- ruthenium vanadium oxide Ru2VO6 in Cmmm: HSE (remark: doubtful: it includes the strain energy of another functional's geometry) total-energy difference E − E(ordered P42/mnm) -14.78 meV atom⁻¹
- MgIr2O6 in Cmmm: LAK (remark: doubtful: it includes the strain energy of another functional's geometry) total-energy difference E − E(ordered P42/mnm) 23.63 meV atom⁻¹